| formula | space group | case | theory | remark | result |
|---|---|---|---|---|---|
| GaF3(01-12) at its fivefold site | - | reaction Ga(CF3COO)2* + F* + CF3COOH(g) → Ga(CF3COO)3* + HF(g) at a top Ga atom (originally bonded to 5 F), simulation cell with a 2.01 nm² cross-section parallel to the surface | HSE06-D3(BJ)//r2SCAN+rVV10 | not checked against measurements; a state may be metastable | reaction energy of the ligand's uptake 0.84 eV |
| amorphous HfO2 with 6.7 F per nm² | - | Cl atom (bonded to 2 Hf of the surface) of reacted SiCl4 (split into Cl3Si (on O) and Cl (on Hf)), coverage 0.84 per nm² | PBEsol ΔSCF on r2SCAN+rVV10 geometries | its lab check passed, but had no case like this; one small patch, and a learned potential made the glass; the surface is metastable, as it has a lower form; other products may be lower | Cl 2p3/2 core-level binding energy (CLBE, from the surface's pre-adsorption vacuum level, aligned to one measured peak) 203.93 eV |
| near-interface C dangling bond with three Si neighbours in SiO2 on the polar 4H-SiC surfaces | - | 0.8 Å into the 4H-SiC from interface 2, the C face, (000-1), of 4H-SiC against SiO2, total charge +1, reaction: among the atoms of C-H + H in a bond of the channel, a step that breaks C-H and Si-H and forms C-H and C-Si | HSE06 + transition-state theory with a kT/h prefactor | one path at one site in one model; a more direct path may be much lower; the products have a lower arrangement; this method missed its lab check | log10(k_rev/s⁻¹) with zero-point energy correction at 125 °C 3.9; log10(k_rev/s⁻¹) with zero-point energy correction at 400 °C 7.8 |
| a 6-atom Pd cluster on β-Si3N4(10-10) with 4.5 NH2 and 4.5 NH per nm² | - | lowest form found, unreacted with the surface | HSE06+D3(BJ)//r2SCAN+rVV10 | the same calculation in r2SCAN+rVV10 missed its lab check; may include a change of the surface itself; an atom lies within the surface | −E_form per atom of the adsorbed cluster, relative to isolated adatoms (positive = stable) 0.69 eV |
| chd adsorbed on Ir(111) precovered with 1.9 (EtCp) per nm² | - | 1.61 nm² cell, chd: 1,3-cyclohexadiene | optB88-vdW//rev-vdW-DF2 | the same calculation in rev-vdW-DF2 missed its lab check on clean surfaces; the clean surface's cell may differ in width | adsorption energy difference from the bare surface (positive if weaker) 0.33 eV |
| amorphous InGaZnO4 of low density (4.75 g/cm³) | - | Zn atom (bonded to 4 O; 2.67 Å from the defect) at an O vacancy (charge +2; the missing O was bonded to 1 In, 1 Ga and 2 Zn; nearest metals Zn at 1.9 Å, Ga at 2.2 Å, In at 2.6 Å, Zn at 2.7 Å and Zn at 3.0 Å) | LAK on r2SCAN geometries | such values missed their lab check; a learned potential made the glass; includes a lasting rearrangement of the glass | zinc-67 quadrupolar coupling C_Q -31.7 MHz |
| baddeleyite (ZrO2) | - | titanium–germanium complex (Ti_Zr–Ge_Zr), q = +1, S = 1/2, approximately C1 symmetry | PBEsol on HSE06 geometries | a lower, rearranged state exists | summed spin population Σρ(Ge) 0.00 electrons; summed spin population Σρ(O) 1.03 electrons; summed spin population Σρ(Ti) -0.03 electrons; summed spin population Σρ(Zr) -0.01 electrons |
| the gas-phase dissociative electron attachment e⁻ + TeH(NiPr2) → Te(NiPr2) + H⁻ | - | - | ωB97M-V//ωB97X-D3(BJ) | not checked against measurements | thermodynamic threshold energy at 0 K 1.68 eV |
| SiH2I2* dissociation into SiHI2* and H* on Si-terminated TaSi2(10-12) with 15.7 preadsorbed F atoms per nm² | - | 1.53 nm² of surface per periodic cell | r2SCAN+rVV10//rev-vdW-DF2 | the same calculation in rev-vdW-DF2 missed its lab check on clean surfaces' barriers; the surface itself rearranges; it may split as it lands; the layer has a lower arrangement that the search missed; the layer rearranges into a lower form than its reference; the search may have missed a lower arrangement of the layer; may include a further rebuilding of the surface | activation barrier relative to the adsorbed reactant 1.19 eV |
| amorphous InGaO_x (In/Ga = 3/1) | - | O atom (bonded to 3 In and 1 Ga; to 2 In and 1 Ga without the defect; 3.43 Å from the defect) at interstitial H (charge -1; as a hydroxyl; nearest metals In at 2.6 Å, In at 2.6 Å, In at 3.0 Å, In at 3.0 Å and Ga at 3.2 Å) | LAK on r2SCAN geometries | such values missed their lab check; a learned potential made the glass; it may ionize in a larger cell; metals trap two of the electrons, and in HSE06 such forms are almost never as stable as charge +1; includes a lasting rearrangement of the glass | NQCC C_Q for ¹⁷O -2.36 MHz |
| Mo3Si | Pm-3n | substitutional tantalum on the silicon site, chemical-potential range limited by precipitation of the pure elements or by vacancies forming spontaneously, without other compounds as competing phases | RPBE on r2SCAN geometries | not checked against measurements | solution energy of Ta under Mo-rich conditions, relative to bulk Ta 0.61 eV; solution energy of Ta under Si-rich conditions, relative to bulk Ta 1.84 eV |
| clean anatase TiO2(101) surface | - | ordered monolayer of the carboxylic acid C12H25NO2 (R-COOH → RCOO* + H*, R = 11-aminoundecyl, H* on a surface anion) | optB88-vdW on rev-vdW-DF2 geometries | this kind of calculation missed its lab check | most favourable monolayer density in terms of energy per molecule (of 2.58, 3.45 and 5.17) 5.17 molecules/nm² |
| polar orthorhombic (Pca21) HfO2 with Al on 6.25% of the cation sites and W on 3.12% of the cation sites | - | stress-free, one quasi-random Hf29Al2WO64 cell | PBEsol | not checked against measurements | calculated energy band gap (counting any defect levels) 2.6 eV |
| amorphous multicomponent oxide with In, Ga and Zn cations in a mole ratio of 1:4:1 | - | O atom (bonded to 3 Ga; 3.42 Å from the defect) at interstitial H (charge -1; as H on metal; nearest metals Ga at 1.6 Å, Ga at 1.6 Å, Ga at 2.5 Å, Ga at 3.1 Å and Ga at 3.3 Å) | r2SCAN | such values missed their lab check; a learned potential made the glass; usually not the lowest form at this charge; includes a lasting rearrangement of the glass | NQCC C_Q for ¹⁷O 3.43 MHz; quadrupolar asymmetry parameter η_Q 0.62 |
| amorphous In-Ga-Zn oxide (In:Ga:Zn = 3:2:1) | - | O atom (bonded to 1 In and 3 Zn at 1.95 to 2.25 Å), defect-free, quenched sample 7 | r2SCAN with semicore states | such values missed their lab check; a learned potential made the glass; the sign means little, as η is near 1 | NQCC C_Q for ¹⁷O -2.03 MHz |
| low quartz (SiO2) | - | potassium–carbon complex (K_i–C_O), overall spin moment 1 μB when the defect charge is +2, 2 μB when it is +1, metastable arrangement when it is +1 | HSE06 | it has rearranged away from the named sites | transition level ε(2+/+) measured from the VBM 1.76 eV; transition level ε(2+/+) measured down from the CBM 6.06 eV |
| C | Fd-3m | Ge on C's site next to interstitial C, charge +1, spin 1/2, about C1 symmetry, nucleus: C with 3 C at 1.30 to 1.44 Å, part of the defect and with the most spin | HSE06 | - | ¹³C hyperfine tensor eigenvalue with the smallest absolute value 44.6 MHz; ¹³C hyperfine tensor eigenvalue with the second-largest absolute value 47.7 MHz; largest-magnitude principal value of the ¹³C hyperfine tensor 234 MHz; core-polarization contribution to the ¹³C isotropic hyperfine coupling constant -72.7 MHz |
| SnO2(110) (rutile, P4_2/mnm, clean surface) | - | etch step PF3(g) → F (on 1 Sn) + PF2 (on 1 O and 1 Sn) (PF3 breaking its P-F bond), computational cell spanning 1.29 nm² in the surface plane | r2SCAN+rVV10 | sensitive to the slab's thickness | scissile F–P bond length in the transition structure 2.16 Å |
| C replacing O, plus added H, near the interface of an amorphous HfO2 layer on amorphous InGaZnO4 | - | at a depth of 3.1 Å in amorphous InGaZnO4 from interface 1 | r2SCAN | one site in one model; one charge is only metastable; the passivant doesn't stay bonded at the defect; includes a wider rearrangement of the stack; an unsure charge correction; its depth differs with its charge; the same calculation in HSE06 missed its lab check | (+7/+6) charge transition level above the VBM of amorphous InGaZnO4 4.90 eV |
| fluorine incorporated in place of oxygen in an amorphous oxide of In, Ga and Zn in the atomic ratio 1:2:1 | - | O site originally coordinated by two Ga (1.95, 1.98 Å), one Zn (2.03 Å) and one In (2.16 Å) | r2SCAN | a learned potential made the glass; not checked against measurements; one site in one model | Fermi level, counted upwards from the conduction band minimum, at which the ion takes two electrons and parts into a neutral O vacancy and a distant ion (charge +1) 0.83 eV |
| bixbyite-In2O3(001)/a-Al2O3 heterostructure | - | In atom (bonded to 5 O at 2.14 to 2.33 Å and 1 In at 2.88 Å; 3.9 Å from the defect's centre; 1.3 Å into the bixbyite In2O3 from the interface) at an O vacancy with 2 N in place of 2 O beside it (charge +4; 0.9 Å into the amorphous Al2O3 from the interface) in a stack | r2SCAN ΔSCF on HSE06 geometries | atoms' shifts narrowly missed their lab check; one small model of the interface; includes a wider rearrangement of the stack; atoms move off their sites | XPS binding-energy shift of In 3d from the same atom's defect-free value 1.24 eV |
| gaseous Se(tBu)Cl | - | name: (tert-butyl)chloroselenium | binary-encounter-Bethe (BEB) theory on G0W0 levels//ωB97X-D3(BJ) | not checked against measurements | Maxwellian electron-impact ionization rate coefficient at T_e = 2 eV 6.3e-16 m³/s; Maxwellian electron-impact ionization rate coefficient at T_e = 3 eV 4.7e-15 m³/s; Maxwellian electron-impact ionization rate coefficient at T_e = 5 eV 2.9e-14 m³/s; Maxwellian electron-impact ionization rate coefficient at T_e = 10 eV 1.4e-13 m³/s |
| alpha-quartz GeO2 | - | vacancy–phosphorus complex (v_O–P_Ge), charge -1, C1 symmetry, local vibrational mode: the highest of 7, mainly a stretch of O-P | RPBE at r2SCAN's lattice | its lab check passed, but had no case like this | harmonic wavenumber ν̃ 1167 cm^-1 |
| amorphous Ga2O3 (a-Ga2O3) | - | O atom (bonded to 3 Ga; 2.76 Å from the defect) at an O vacancy holding two H (charge 0; as two H on metals; the missing O was bonded to 3 Ga; nearest metals Ga at 1.8 Å, Ga at 1.9 Å, Ga at 2.0 Å, Ga at 2.8 Å and Ga at 3.2 Å) | r2SCAN | such values missed their lab check; a learned potential made the glass | NQCC C_Q for ¹⁷O 5.68 MHz; quadrupolar asymmetry parameter η_Q 0.51 |